First-principles data

Cd2HgTe6Zn3 in P3m1, no. 156 by PBEsol => heat of formation -0.3 eV/atom
AgAl2Cu in Pmmm, no. 47 by r2SCAN => density of states N(E) averaged over approximately EF ± 0.2 eV 0.311 states/eV per atom, average Fermi velocity 9.546 10⁵ m/s
Ca2FeO3 in Immm, on the lattice of Sr2FeO3 by PET-OMat-S (machine-learned potential) => lowest ω_opt(Γ) (< 0 if imaginary) -135.7 cm⁻¹
Ba3Se2Te in P-3m1 by WC => calculated bandgap energy 1.6 eV